First-principles data

formula & case & method & shortest As–O bond length (central atom to ligand) [Å] & longest As–O distance from the central atom to a ligand [Å] & θ_O-As-O [°] \\
\hline
gaseous AsO(OH)⁻ & doublet, anion of: hydroxooxoarsenic & ωB97X-D3(BJ) & 1.675 & 1.870 & 100 \\
gaseous As(OMe)2⁺ & singlet, cation of: dimethoxoarsenic & ωB97X-D3(BJ) & 1.674 & 1.695 & 101 \\